At the PBEsol ΔSCF on r2SCAN+rVV10 geometries level, an N atom (bonded to 2 H and C, and to Rh of the surface) of intact adsorbed tBuNH2 on Rh(111) (clean surface) (at a coverage of 1.01/nm²) (remark: its lab check passed, but had no case like this) shows a N 1s binding energy (referenced to the Fermi level, calibrated to one measured line) of 399.52 eV.